Calculated properties

[GGA-PBEsol] monoclinic Hf2ZrTiSi4 in Pm, +3% (001) biaxial strain: density of states within about 0.2 eV of the Fermi level = 0.283 states/eV per atom, energy relative to the unstrained cell = 24.57 meV/atom, mean in-plane stress, positive in tension = 7.790 GPa
[GGA-PBEsol] tetragonal Ba3SnS5 in I4/mcm: calculated band gap = 1.58 eV